Within r2SCAN, a Ga atom (bonded to 5 O; 3.81 Å from the defect) at an O vacancy with one H 2.2 Å away (charge -1; as H on metal; the missing O was bonded to 4 In; the metals nearest to the vacant site are In at 1.8 Å, In at 2.0 Å, In at 2.4 Å, In at 2.6 Å and In at 3.7 Å) in a-In–Ga–Zn–O with cation ratio In:Ga:Zn = 3:1:1 (remark: such values missed their lab check; a learned potential made the glass; it may ionize in a larger cell; metals trap two of the electrons, and in HSE06 such forms are almost never as stable as charge +1) is found to have a NQCC C_Q for Ga-71 of -16.2 MHz and a ηQ of 0.71.

an unsupported (001) nanosheet comprising 6 cationic layers of m-ZrO2 (P21/c) (2×1 lateral cell (54 Å²), no adsorbates, 1 substitutional Y at Zr sites and 1 H_i, dopants in the film centre) was studied in r2SCAN+rVV10 (remark: not checked against measurements), where its E_sol relative to bixbyite Y2O3 and H2O (taken up) and monoclinic ZrO2 (given off) equals -0.143 eV per Y and its doping-induced change in vacuum-level offset (absolute value) equals 0.04 eV.